First-principles data

Calculations on electrons as charge carriers in CdGeAsP (Cc) with r2SCAN + spin-orbit coupling (remark: The undoped crystal's own electrons and holes change the coefficient by 10 μV/K or more up to 10¹⁸ per cm³ at 900 K, and the second set's often at heavier doping and lower temperature too. Those values hang on the gap, and on giving electrons and holes the same relaxation time. r2SCAN usually makes a gap too narrow. HSE06 gives these bands a gap of 1.06 eV) yield a maximum power factor per unit relaxation time (PF/τ) for Seebeck magnitudes ≥ 100 μV/K at room temperature of 0.93 ×10¹⁰ W/(m K² s) and a maximum power factor per unit relaxation time (PF/τ) for Seebeck magnitudes ≥ 100 μV/K at 600 K of 2.6 ×10¹⁰ W/(m K² s).